Computed values

Calculations on C18H28Br2O2 (No. 2) with r²SCAN+rVV10 yield a ΔE(VB1–VB2) of 0.96 eV.

With r²SCAN+rVV10, we obtain for Sr3SnS4 (Pmmm) a ΔE(VB1–VB2) of 1.66 eV.

Calculations on GeI6Mg2 (No. 162) with r²SCAN+rVV10 yield a ΔE(VB1–VB2) of 0.79 eV.

With r²SCAN+rVV10, we obtain for AgLaSe2 (No. 14) a ΔE(VB1–VB2) of 0.14 eV.